Computed values

Q: What does rev-vdW-DF2 give for atomic I adlayer on Si-terminated Mo3Si(110) (cell cross-section 1.35 nm^2)?
A: The work function (0.7 per nm²) is 4.83 eV, the mean Bader charge per adsorbate (0.7 per nm²) is -0.37 e, the work function (1.5 per nm²) is 4.89 eV, the mean Bader charge per adsorbate (1.5 per nm²) is -0.36 e, the work function (4.4 per nm²) is 4.90 eV and the mean Bader charge per adsorbate (4.4 per nm²) is -0.34 e.

Task: estimate the LC-ωPBE-D3(BJ)/SMD//B3LYP-D4 with no outer waters result for the aqueous conversion of [ScCl(H2O)7]²⁺ (square antiprismatic, singlet) to [ScCl(H2O)6]²⁺ (pentagonal bipyramidal, singlet) (balanced by liquid water) (remark: not checked against measurements).
Answer: standard Gibbs energy change at 25 °C -14.7 kJ/mol

Q: What does r2SCAN+rVV10 give for the reaction Si2H6(g) + Cl* → SiH3* + SiH3Cl(g) (exchange with a surface group; the two bonds swap partners) at a surface Si atom that is rebonded to a step on stepped Cl-covered Si(001)-(2×1) with SB steps of the rebonded type (periodic surface cell, 4.73 nm²) (remark: not checked against measurements; other bonds change too; the product isn't quite the equation's)?
A: The reverse barrier (from the adsorbed products) is 0.52 eV.

Q: What does r2SCAN on r2SCAN+rVV10 geometries give for an N atom (bonded to 2 C and Zr, and to Ti of the surface; N-C 1.46 to 1.47 Å, N-Zr 2.33 Å, N-surface Ti 2.26 Å; one of 2 alike) of intact adsorbed ZrCp(NMe2)3 on bare TiN(100) (coverage 0.86 per nm²)?
A: The Bader charge of N (ground state) is -1.29 e.

Task: estimate the rev-vdW-DF2 result for a 5-layer stack of MoS2 in AbA BcB CaC BcB AbA stacking (sites labeled bottom to top, uppercase for anions and lowercase for cations) (remark: not checked against measurements).
Answer: lattice constant (fixed at the lone layer's) 3.163 Å, interlayer binding energy (per interface) 22.66 meV/Å², electrostatic potential step (vacuum above minus below) 0.0 mV and out-of-plane 2D polarization (positive upward) 0.000 pC/m

Q: What does optB88-vdW//r2SCAN+rVV10 give for the reaction O-H* + MoCl5 → O-MoCl4* + HCl at a full inhibitor layer of ethanol (bound by EtOH + OH* → C2H5O* + H2O; 3.4 per nm²) on amorphous SiO2 surface bearing 4.1 OH groups per nm² (simulation cell cross-section 1.45 nm²) (remark: not checked against measurements; one patch of a glass that a learned potential made; other bonds change too; the slab has a lower form)?
A: The reaction energy (from the separated reactants to the adsorbed products) is 0.56 eV and the reaction energy (from the separated reactants to the separated products) is -0.04 eV.

Q: What does r2SCAN-D4//PBE0-D3(BJ) give for the gas-phase reaction ZrCp(NMe2)3 + H2O → ZrCp(NMe2)2(OH) + HNMe2 (remark: not checked against measurements; the reactants first form a complex; the barrier from the reactants' complex may be much higher)?
A: The activation enthalpy at 298 K (one step, from separated reactants) is -17.1 kJ/mol.

Task: estimate the LDA result for silicon-doped ZrO2 in the polar Pca2_1 phase, Si on 6.25% of cation sites ((001) film, εxx = εyy = -1%, single SQS cell (Zr30Si2O64), lowest unconstrained switching pathway found, 32 f.u. switched) (remark: not checked against measurements; the path passes a structure below both polar states).
Answer: switching barrier 0.3 meV per formula unit

Q: What does r2SCAN+rVV10 give for a vacuum-separated Hf0.5Zr0.5O2 (100) slab containing 4 cation planes and constructed from the nonpolar orthorhombic structure (space group Pbcn) (clean slab, Hf and Zr on alternating planes, indexed to a 4.9 × 5.7 × 5.2 Å bulk cell) (remark: not checked against measurements)?
A: The mean bond length of O bound to 2 cations (at the surface) is 1.97 Å, the mean Bader charge of O bound to 2 cations (at the surface) is -1.23 e, the mean bond length of O bound to 3 cations (at the surface) is 2.08 Å and the mean Bader charge of O bound to 3 cations (at the surface) is -1.32 e.

Task: estimate the LC-ωPBE-D3(BJ)/SMD//B3LYP-D4 with no outer waters result for the aqueous conversion of [Bi(NH3)4(H2O)4]³⁺ (distorted dodecahedral, singlet) to [Bi(NH3)4(H2O)]³⁺ (square pyramidal, singlet) (any H2O consumed or released counted as liquid water) (remark: not checked against measurements).
Answer: standard Gibbs energy change at 25 °C -13.1 kJ/mol

Q: What does ωB97M-V//ωB97X-D3(BJ) give for gaseous ScBr2(NH2) (name: amidodibromoscandium)?
A: The Sc 3d share of the extra electron's orbital in the relaxed anion is 57 %, the Sc 4s share of the extra electron's orbital in the relaxed anion is 26 %, the share of the extra electron's orbital in the relaxed anion that lies outside the free atoms' occupied shells is 16 % and the root-mean-square radius of the extra electron's orbital in the relaxed anion is 1.7 Å.

Task: estimate the r2SCAN result for a Ga atom (bonded to 4 O; 3.04 Å from the defect) at interstitial H (charge +1; as a hydroxyl; nearest metals Ga at 2.3 Å, Ga at 2.4 Å, In at 2.6 Å, Ga at 3.0 Å and Ga at 3.0 Å) in amorphous InGaZnO4 (cooled at 3 K/ps) (remark: such values missed their lab check; a learned potential made the glass).
Answer: quadrupole coupling C_Q of ⁷¹Ga -15.7 MHz and field-gradient asymmetry η 0.37